Simulation summary

r2SCAN+rVV10 predicts that Cs2Po in Pnma has a ΔEf of -1.14 eV/atom.